First-principles data

Within DFT-LDA, the point defect Cu_Si in xifengite (Fe5Si3) (sublattice concentration 1/12) (remark: doubtful: it includes the strain energy of another functional's geometry) is found to have a ΔE_sub of 2.78 eV. A (100) slab of ordered In0.4Ga0.2Al0.4Sb [I-4m2, No. 119] (film 6.7 angstroms in thickness) was studied in PBEsol+D3, where its electron affinity χ equals 4.53 eV. Pd5Te [Cmmm, No. 65] was studied in GGA-PBEsol, where its volume equals 15.6 Å^3/atom. Within MACE-MPA-0 (machine-learned potential), the neutral point defect V_Pt (4-fold site) in Y2MnPt3Si4 [P-4m2, No. 115] (30-atom cell, μi = μi(pure element)) is found to have a formation energy of 3.25 eV. Within HSE12s, the (110) surface of Ti3IrO [Cmcm] (5.7 Å film) (remark: doubtful: it includes the strain energy of another functional's geometry) is found to have an E_surf of 2.08 J/m^2. A neutral As-on-Ga antisite (site 1 of 2) in In4Ga2PAs5 [Pm] (24-atom cell) was studied in r²SCAN, where its average displacement of first-nearest-neighbor atoms away from the defect site equals 0.101 Å and its maximum change in position of a host atom equals 0.132 Å. HfZr2PtAu2Al3 [Amm2] was studied in HSE, where its heat of formation equals -0.90 eV per atom. The neutral point defect Sc_In (site 1 of 2) in NaScIn2Cl6 [R3, No. 146] (30-atom cell, μi = μi(pure element)) was studied in r²SCAN, where its formation energy equals -0.58 eV.